Simulation summary

Q: What does DFT-PBE give for the (010) surface of Si2N2O (space group Cmc21) (8.3 Å film)?
A: The surface energy σ is 2.02 J/m^2.

Task: estimate the MACE-MPA-0 (machine-learned potential) result for a (110)-oriented surface of Cu2Co (space group I4/mmm) (8.7 Å thick layer).
Answer: surface energy σ 1.64 J/m^2

Q: What does DFT-r2SCAN give for the (100) surface of Ge3Si2C (space group Imm2) (3.6 Å film)?
A: The surface energy σ is 0.90 J/m^2.

Q: What does DFT (LDA) give for a (001)-oriented surface of dicobalt carbide (Co2C) (space group Pnnm) (4.2 Å thick layer)?
A: The surface energy σ is 3.48 J/m^2.

Q: What does DFT-PBEsol give for a (11-20)-oriented surface of yttrium monoaluminate (YAlO3) (space group R-3c) (5.3 Å thick layer) (remark: doubtful: it includes the strain energy of another functional's geometry)?
A: The surface energy σ is 1.39 J/m^2.

Task: estimate the Vashishta (force field) result for a (10-10)-oriented surface of alpha-quartz silicon(IV) oxide (space group P3121) (5.7 Å thick layer).
Answer: surface energy σ 0.29 J/m^2
Experimentally, it has a surface energy of 1.03 J/m² (quartz, (10-10) face).

Task: estimate the DFT-r2SCAN result for a (11-20)-oriented surface of Al3NiCoAg (space group P3m1) (6.3 Å thick layer) (remark: doubtful: it includes the strain energy of another functional's geometry).
Answer: surface energy σ 1.52 J/m^2

Q: What does SevenNet-l3i5 (machine-learned potential) give for the (100) surface of AlSb (space group I-4m2) (8.2 Å film)?
A: The surface energy σ is 0.46 J/m^2.

Task: estimate the DFT-r2SCAN result for a (11-20)-oriented surface of ordered CdS0.5Se0.5 (space group R-3m) (7.8 Å thick layer).
Answer: surface energy σ 0.60 J/m^2

Task: estimate the DFT-r2SCAN result for the (100) surface of IrCoGeSi (space group P21) (14.1 Å film).
Answer: surface energy σ 1.27 J/m^2

Q: What does DFT-PBE give for a (010)-oriented surface of AuPd2Mn3 (space group Cmmm) (6.0 Å thick layer) (remark: doubtful: it includes the strain energy of another functional's geometry)?
A: The surface energy σ is 1.53 J/m^2.

Q: What does DFT-r2SCAN give for a (001)-oriented surface of MoTiN2O2 (space group C2/m) (12.6 Å thick layer) (remark: doubtful: it includes the strain energy of another functional's geometry)?
A: The surface energy σ is 0.71 J/m^2.

Q: What does MACE-MPA-0 (machine-learned potential) give for the (001) surface of ZrGeO4 (space group I41/a) (5.3 Å film)?
A: The surface energy σ is 0.87 J/m^2.

Q: What does rVV10 give for the (11-20) surface of ferroelectric LiTaO3 (space group R3c) (10.3 Å film) (remark: doubtful: it includes the strain energy of another functional's geometry)?
A: The surface energy σ is 1.47 J/m^2.

Task: estimate the revPBE result for a (110)-oriented surface of B2 cobalt monoaluminide (space group Pm-3m) (6.0 Å thick layer) (remark: doubtful: it includes the strain energy of another functional's geometry).
Answer: surface energy σ 2.03 J/m^2

Task: estimate the DFT-PBEsol result for a (010)-oriented surface of FeB-type NiY (6.1 Å thick layer).
Answer: surface energy σ 1.44 J/m^2

Task: estimate the DFT (LDA) result for a (110)-oriented surface of chalcopyrite copper aluminium disulphide (7.4 Å thick layer) (remark: doubtful: it includes the strain energy of another functional's geometry).
Answer: surface energy σ 0.75 J/m^2

Q: What does DFT-PBEsol give for a (010)-oriented surface of orthorhombic zinc germanium dinitride (9.6 Å thick layer)?
A: The surface energy σ is 1.80 J/m^2.

Q: What does vdW-DF-C09 give for a (11-20)-oriented surface of ZnSiAsBi (space group R3m) (4.2 Å thick layer) (remark: doubtful: it includes the strain energy of another functional's geometry)?
A: The surface energy σ is 0.63 J/m^2.

Task: estimate the revPBE result for a (0001)-oriented surface of scandium sesquioxide (Sc2O3) (space group R-3c) (9.6 Å thick layer) (remark: doubtful: it includes the strain energy of another functional's geometry).
Answer: surface energy σ 1.15 J/m^2

Q: What does DFT-PBEsol give for a (10-10)-oriented surface of delta′-niobium(III) nitride (10.3 Å thick layer) (remark: doubtful: it includes the strain energy of another functional's geometry)?
A: The surface energy σ is 2.60 J/m^2.

Q: What does DFT-PBE give for a (001)-oriented surface of Mo2WGe4Si2 (space group C2/m) (6.2 Å thick layer) (remark: doubtful: it includes the strain energy of another functional's geometry)?
A: The surface energy σ is 1.39 J/m^2.

Task: estimate the DFT-r2SCAN result for the (110) surface of Mg2ZnPd (space group Fm-3m) (9.1 Å film) (remark: doubtful: it includes the strain energy of another functional's geometry).
Answer: surface energy σ 1.03 J/m^2

Task: estimate the DFT-PBE result for the (11-20) surface of NiZnSe2 (space group R-3m) (5.4 Å film).
Answer: surface energy σ 0.55 J/m^2

Task: estimate the DFT-r2SCAN result for the (0001) surface of C40 VSi2 (space group P6422) (4.2 Å film) (remark: doubtful: it includes the strain energy of another functional's geometry).
Answer: surface energy σ 2.22 J/m^2

Task: estimate the DFT-PBE result for a (100)-oriented surface of indium monobismuthide (InBi) (space group P4/nmm) (14.9 Å thick layer).
Answer: surface energy σ 0.39 J/m^2

Task: estimate the DFT-PBE result for a (111)-oriented surface of elemental potassium (K) (space group Im-3m) (7.6 Å thick layer).
Answer: surface energy σ 0.13 J/m^2
When K (bcc, Im-3m) is measured, the mean surface energy is 0.149 J/m².

Q: What does PET-MAD-S 1.6 (machine-learned potential) give for the (110) surface of zinc-blende AlP (space group F-43m) (7.7 Å film)?
A: The surface energy σ is 0.98 J/m^2.

Q: What does DFT-PBE give for a (100)-oriented surface of Ni2Pt (space group Immm) (4.0 Å thick layer)?
A: The surface energy σ is 2.05 J/m^2.

Q: What does SevenNet-l3i5 (machine-learned potential) give for a (311)-oriented surface of Cu2Ni (space group Fm-3m) (11.4 Å thick layer)?
A: The surface energy σ is 1.53 J/m^2.

Task: estimate the WC result for a (11-20)-oriented surface of Al3NPAs (space group P3m1) (5.5 Å thick layer) (remark: doubtful: it includes the strain energy of another functional's geometry).
Answer: surface energy σ 0.73 J/m^2

Task: estimate the DFT-PBE result for a (010)-oriented surface of magnesium silicon diphosphide (MgSiP2) (space group Pna21) (12.1 Å thick layer).
Answer: surface energy σ 0.65 J/m^2